{"formula": "polar tetragonal (P4mm) PbZr0.5Ti0.5O3(001) slab between the (001) faces of two short-circuited gold electrodes", "case": "17 cation planes thick, ending in PbO, ordered alloy, fcc Au strained to fit the film, abrupt single-domain model, planes counted from the interface that the polarization points away from", "xc": "r2SCAN+rVV10", "remark": "not checked against measurements", "out-of-plane polar cation-anion offset in cation plane 7 [Å]": 0.41, "out-of-plane polar cation-anion offset in cation plane 8 [Å]": 0.31, "out-of-plane polar cation-anion offset in cation plane 9 [Å]": 0.41, "out-of-plane polar cation-anion offset in cation plane 10 [Å]": 0.31, "out-of-plane polar cation-anion offset in cation plane 11 [Å]": 0.41, "out-of-plane polar cation-anion offset in cation plane 12 [Å]": 0.31}
{"formula": "a shorted capacitor of polar (Pca21) HfO2 (111) between Ru(0001) electrodes", "case": "10 cation planes thick, hcp Ru strained to fit the film, abrupt single-domain model, polarization counted from cubic fluorite, planes counted from the interface that the polarization points away from", "xc": "r2SCAN+rVV10", "remark": "not checked against measurements", "out-of-plane polar cation-anion offset in cation plane 7 [Å]": 0.17, "out-of-plane polar cation-anion offset in cation plane 8 [Å]": 0.18, "out-of-plane polar cation-anion offset in cation plane 9 [Å]": 0.17, "out-of-plane polar cation-anion offset in cation plane 10 [Å]": 0.22}
{"formula": "short-circuited capacitor of wurtzite Al0.67Sc0.33N (0001) between a Pt(111) bottom electrode and an Au(111) top electrode", "case": "8 cation planes thick, ordered alloy with zigzag chains of the rarer cation, fcc Pt and fcc Au strained to fit the film, abrupt single-domain model, polarized away from the top interface, planes counted from the interface that the polarization points away from", "xc": "r2SCAN+rVV10", "remark": "not checked against measurements", "out-of-plane polar cation-anion offset in cation plane 7 [Å]": 0.50, "out-of-plane polar cation-anion offset in cation plane 8 [Å]": 0.55}
{"formula": "wurtzite-phase Zn0.67Mg0.33O(0001) layer between two palladium (111) contacts held at the same potential", "case": "thickness 8 cation layers, zigzag-chain ordering of the minority cation, fcc-Pd strained to the film's in-plane lattice, single domain, abrupt interfaces, P pointing from the first layer to the last", "xc": "r2SCAN+rVV10", "remark": "not checked against measurements", "out-of-plane polar cation-anion offset in cation plane 7 [Å]": 0.61, "out-of-plane polar cation-anion offset in cation plane 8 [Å]": 0.67}
{"formula": "wurtzite-phase Al0.67Sc0.33N(0001) layer between two tungsten (110) contacts held at the same potential", "case": "10 cation planes thick, ordered alloy with zigzag chains of the rarer cation, bcc W strained to fit the film, abrupt single-domain model, planes counted from the interface that the polarization points away from", "xc": "r2SCAN+rVV10", "remark": "not checked against measurements", "out-of-plane polar cation-anion offset in cation plane 7 [Å]": 0.52, "out-of-plane polar cation-anion offset in cation plane 8 [Å]": 0.52, "out-of-plane polar cation-anion offset in cation plane 9 [Å]": 0.51, "out-of-plane polar cation-anion offset in cation plane 10 [Å]": 0.55}